First-principles data

Ni(CH$_{2}$CHCH)* ⟶ Ni* + CH$_{2}$CHCH* dissociation on the mixed Al/Ni-terminated (110) facet of NiAl by optB88-vdW//rev-vdW-DF2 (remark: this method puts whole depositions too far uphill) => reaction energy (each species adsorbed separately) 0.48 eV
clean tungsten (110) surface, reaction BuCCH → C6H9* + H* (by C-H scission; BuCCH = 1-hexyne), slab cell with a surface area of 1.13 nm² by rev-vdW-DF2//r²SCAN+rVV10 (remark: not checked against measurements) => reaction energy (from the separated reactants to the adsorbed products) -4.60 eV
AlN(0001) with a mixed 3:1 NH$_{2}$:NH$_{3}$ termination, one group on every top Al atom, reaction NH2* + EtOH → OEt* + NH3 (EtOH = ethanol), slab cell with a surface area of 1.00 nm² by rev-vdW-DF2//r²SCAN+rVV10 (remark: not checked against measurements; the gaseous product is hardly bound there; the polar slab has an unscreened field) => reaction energy (from the separated reactants to the adsorbed products) 2.42 eV
reaction Ir(EtCp)(chd)* + O* → Ir(EtCp)* + cyclo[CH(O)CHCH2CH2CHCH]* on Ir(111), chd: 1,3-cyclohexadiene by r²SCAN+rVV10//rev-vdW-DF2 (remark: this method puts whole depositions too far uphill) => reaction energy (each species adsorbed separately) -2.78 eV
formation of NH$_{2}$NH* and OH* from N$_{2}$H$_{4}$* and O* on the (001) facet of β-Mo$_{2}$N terminated by both molybdenum and nitrogen by r²SCAN+rVV10//rev-vdW-DF2 (remark: not checked against measurements) => reaction energy (each species adsorbed separately) -0.37 eV
decomposition of surface-bound MoOI to surface-bound MoO and iodine adatom on Mo(321) by RPBE//rev-vdW-DF2 (remark: this method puts whole depositions too far uphill) => reaction energy (each species adsorbed separately) -0.08 eV
a-TiO$_{2}$ with an OH site density of 4.1 sites/nm², reaction O-H* + Mo(NtBu)2(NMe2)2 → O-Mo(NtBu)(NHtBu)(NMe2)2* (Mo(NtBu)2(NMe2)2 = bis(tert-butylimido)bis(dimethylamido)molybdenum), slab cell with a surface area of 1.46 nm² by rev-vdW-DF2//r²SCAN+rVV10 (remark: not checked against measurements; one patch of a glass that a learned potential made) => reaction energy (from the separated reactants to the adsorbed products) -1.97 eV
elementary step SiH$_{2}$N(CH$_{3}$)$_{2}$* → SiHN(CH$_{3}$)$_{2}$* + H* on the Si-terminated (011) surface of MnP-type RhSi (axes b < a < c) by r²SCAN+rVV10//rev-vdW-DF2 (remark: not checked against measurements) => reaction energy (each species adsorbed separately) 0.06 eV